DFT results

| Formula | Symmetry | Functional | Result |
|---|---|---|---|
| CsPrZnTe3 | Cmcm | r2SCAN+rVV10 | rms displacement at 298 K (Cs, a) 0.144 Å; rms displacement at 298 K (Cs, b) 0.146 Å; rms displacement at 298 K (Cs, c) 0.206 Å; rms displacement at 298 K (Pr, a) 0.104 Å; rms displacement at 298 K (Pr, b) 0.148 Å; rms displacement at 298 K (Pr, c) 0.113 Å |
| tungsten difluoride dioxide | Cmcm, No. 63 | r2SCAN+rVV10 | rms displacement at 298 K (W, a) 0.060 Å; rms displacement at 298 K (W, b) 0.060 Å; rms displacement at 298 K (W, c) 0.088 Å; rms displacement at 298 K (O, a) 0.087 Å; rms displacement at 298 K (O, b) 0.089 Å; rms displacement at 298 K (O, c) 0.123 Å |
| copper selenite | P2₁/c, No. 14 | r2SCAN+rVV10 | rms displacement at 298 K (O, a) 0.110 Å; rms displacement at 298 K (O, b) 0.103 Å; rms displacement at 298 K (O, c) 0.096 Å |
| RbScHBP₂O₉ | P1̄, No. 2 | r2SCAN | rms displacement at 298 K (P, a) 0.071 Å; rms displacement at 298 K (P, b) 0.073 Å; rms displacement at 298 K (P, c) 0.078 Å; rms displacement at 298 K (O, a) 0.097 Å; rms displacement at 298 K (O, b) 0.100 Å; rms displacement at 298 K (O, c) 0.101 Å |